We ran r2SCAN+rVV10 on an unsupported 6-cation-layer (010) slab cleaved from ferroelectric o-ZrO2 (Pca21) (polar c direction, relaxed lateral lattice parameters, as-cut area basis, both faces bare) (remark: not checked against measurements) and found that its ratio of mid-film to bulk polar displacement along the bulk polar direction is 109 %, its size of the in-plane polar shift between the cation and anion sublattices in the middle of the film is 0.314 Å and its unsigned cation–anion polar displacement along the film normal at mid-thickness is 0.000 Å.